1. rhombohedral V<sub>2</sub>WTa<sub>2</sub> intermetallic (R-3m), on the lattice of V2WMo2: PBEsol e-ph resistivity at 300 K (I ∥ ab) 15.04 micro-ohm cm, phonon resistivity ρ<sub>ph</sub> parallel to c at T = 300 K 13.15 micro-ohm cm, electron-phonon interaction constant lambda 0.701, electronic mean free path at T = 300 K 4.058 nm